DFT results

## calcium iridium germanide CaIr2Ge2 in I4/mmm
r²SCAN results
E_form: -0.7 eV atom⁻¹

## holmium scandium oxide Ho3ScO6 in R-3
r2SCAN+rVV10 results
E_form: -4.0 eV atom⁻¹

## layered perovskite SRO214
r²SCAN results
E_form: -2.4 eV atom⁻¹

## Zr2Si (dizirconium silicide) in I4/mcm
r²SCAN results
E_form: -0.8 eV atom⁻¹
observed: formation enthalpy -208.36 kJ/mol (298 K)

## hexagonal MnO3Sc
r²SCAN results
E_form: -3.0 eV atom⁻¹

## lithium niobium oxide Li2NbO3 in Immm
r²SCAN results
E_form: -2.5 eV atom⁻¹

## TiSe3 (titanium triselenide) in P2_1/m
optB86b-vdW results
E_form: -0.9 eV atom⁻¹

## C2Cl6S7 in P-1
r2SCAN+rVV10 results
E_form: -0.1 eV atom⁻¹

## HfP2S6 in Fdd2
r²SCAN results
E_form: -0.8 eV atom⁻¹

## SSeZr in P2_1/m
r2SCAN+rVV10 results
E_form: -1.7 eV atom⁻¹

## potassium lithium iron oxide K2LiFeO3 in Cmme
r²SCAN results
E_form: -1.7 eV atom⁻¹

## VNiAl intermetallic in P4mm
r²SCAN results
E_form: -0.4 eV atom⁻¹

## sudburyite (palladium monoantimonide)
r²SCAN results
E_form: -0.4 eV atom⁻¹

## Mn4Al5 intermetallic in C2/m
r²SCAN results
E_form: -0.3 eV atom⁻¹

## gold indium tin antimonide Au4In3Sn2Sb in P3m1
GGA-PBEsol results
E_form: -0.2 eV atom⁻¹

## lithium aluminum hydride Li5AlH8 in Cmmm
r²SCAN results
E_form: -0.4 eV atom⁻¹

## GeO5Pb3 in P2_1
HSEsol results
E_form: -1.3 eV atom⁻¹

## CaAuP in P63/mmc
r²SCAN results
E_form: -1.0 eV atom⁻¹

## Br3Ca3N in P2_1/m
r2SCAN+rVV10 results
E_form: -1.9 eV atom⁻¹

## Ag2CdSiTeS3 in Cm
HSE results
E_form: -0.5 eV atom⁻¹

## CoC6H2O4N2·4H2O in P-1
r2SCAN+rVV10 results
E_form: -0.8 eV atom⁻¹

## copper indium tin selenide CuInSnSe4 in I-4
r2SCAN+rVV10 results
E_form: -0.5 eV atom⁻¹

## YHf2N3 in P-3m1
r²SCAN results
E_form: -2.0 eV atom⁻¹

## ErOI in P4/nmm
r2SCAN+rVV10 results
E_form: -3.1 eV atom⁻¹